DFT results

clean W(110) compared with amorphous SiO₂ with an OH density of 4.1 nm⁻², initial uptake of HfCl4 after the inhibitor 3-hexyne (100 Pa; a full layer wherever it stays), precursor pressure of 10 Pa | transition-state theory on r2SCAN+rVV10 (no better than guessing on published processes) (remark: this method missed its lab check on sticking probabilities; first steps on ideal surfaces, not a film's selectivity; one patch of a glass that a learned potential made; the limits are for a further step that takes 1 s or no time; the slab has a lower form; this approach missed its lab check on selectivity; uptake on W(110) may be too low) | lower bound on the base-10 logarithm of the uptake rate on W(110) relative to SiO₂ at 150 °C -27.2 | lower bound on the base-10 logarithm of the uptake rate on W(110) relative to SiO₂ at 250 °C -25.5 | lower bound on the base-10 logarithm of the uptake rate on W(110) relative to SiO₂ at 350 °C -24.2 | upper bound on log10 of the uptake-rate ratio, W(110) to SiO₂, at 150 °C -18.6 | upper bound on log10 of the uptake-rate ratio, W(110) to SiO₂, at 250 °C -16.0 | upper bound on log10 of the uptake-rate ratio, W(110) to SiO₂, at 350 °C -14.3